DFT results

rVV10 gives 1T-silicon ditelluride (P-3m1) (+2% uniaxial strain along [11-20]) a softest optical mode frequency at q = 0 (negative if unstable) of 75.98 cm⁻¹.
DFT (r2SCAN) gives CrSbF6 (R-3) (+1.5% shear strain between [1-100] and [0001]) (remark: doubtful: it relaxed to a cell whose proportions differ from the given one's by over 8%) a magnetic moment of 0.38 μ_B/atom.
OFR2 predicts that ordered TaSi0.75Ge0.25 (C2/m) has a density of states within about 0.2 eV of the Fermi energy of 0.381 states/eV per atom.
hybrid DFT (HSE06) gives PtCu3 (Pm-3m) (at 3 GPa) a softest optical mode frequency at q = 0 (negative if unstable) of 143.0 cm⁻¹.